First-principles data

[transition-state theory on r²SCAN+rVV10] clean (110) surface of tungsten, reaction HfCl4 → HfCl3* + Cl* at a full inhibitor layer of 1,2-ethanedithiol (bound by ethanedithiol → C2H4* + 2 S* + H2; 2.0 per nm²), less one molecule per cell,, lateral cell area 1.48 nm², under 10 Pa of gas (remark: not checked against measurements; from a constrained structure, not a true saddle; the inhibitors move aside, over an unknown barrier; the product can fall back, so it assumes a further step that takes 1 s; with estimated vibrations): log10 of the site-normalized net reaction rate in s⁻¹ at 150 °C, with competing channels neglected = -1.3, log10 of the site-normalized net reaction rate in s⁻¹ at 250 °C, with competing channels neglected = -1.0, log10 of the site-normalized net reaction rate in s⁻¹ at 350 °C, with competing channels neglected = -0.7
[transition-state theory on rev-vdW-DF2//r²SCAN+rVV10] methylated a-SiO2 representing SiOCH, with surface densities of 2.8 nm⁻² for Si-CH3 and 1.4 nm⁻² for OH, reaction O-[C3H9Si]* + TaCl5 → O-TaCl4* + [C3H9Si]Cl at a full inhibitor layer of (dimethylamino)trimethylsilane (bound by SiMe3(NMe2) + H* → SiC3H9* + C2H7N; 0.7 per nm²), lateral cell area 1.45 nm², under 10 Pa of gas (remark: not checked against measurements; one patch of a glass that a learned potential made; the slab may have a lower form; with estimated vibrations): log10 of the site-normalized net reaction rate in s⁻¹ at 250 °C, with competing channels neglected = -13.1, log10 of the site-normalized net reaction rate in s⁻¹ at 400 °C, with competing channels neglected = -10.4, log10 of the site-normalized net reaction rate in s⁻¹ at 550 °C, with competing channels neglected = -8.6
[transition-state theory on r²SCAN+rVV10] amorphous Si3N4 with 4.3×10¹⁴ cm⁻² NH2 and 4.3×10¹⁴ cm⁻² NH, reaction N-H* + MoO2Cl2 → N-MoO2Cl* + HCl at a full inhibitor layer of pinacolborane (bound by HBpin + H* → BC6H12O2* + H2; 1.7 per nm²), lateral cell area 1.16 nm², under 10 Pa of gas (remark: not checked against measurements; an unconfirmed saddle; its edge-sharing tetrahedra may be unusually reactive; one patch of a glass that a learned potential made; the slab has a lower form; with estimated vibrations): log10 of the site-normalized net reaction rate in s⁻¹ at 250 °C, with competing channels neglected = -4.3, log10 of the site-normalized net reaction rate in s⁻¹ at 400 °C, with competing channels neglected = -3.6, log10 of the site-normalized net reaction rate in s⁻¹ at 550 °C, with competing channels neglected = -3.2
[transition-state theory on rev-vdW-DF2//r²SCAN+rVV10] Ru(0001) slab carrying a complete H adlayer in the fcc hollows, reaction HfCl4 → HfCl3* + Cl*, lateral cell area 1.01 nm², under 10 Pa of gas (remark: this method missed its lab check on sticking probabilities; another reaction may be faster; the product can fall back, so it assumes a further step that takes 1 s): log10 of the site-normalized net reaction rate in s⁻¹ at 150 °C, with competing channels neglected = -14.0, log10 of the site-normalized net reaction rate in s⁻¹ at 250 °C, with competing channels neglected = -13.8, log10 of the site-normalized net reaction rate in s⁻¹ at 350 °C, with competing channels neglected = -13.6, log10 of the site-normalized net reaction rate in s⁻¹ at 450 °C, with competing channels neglected = -13.5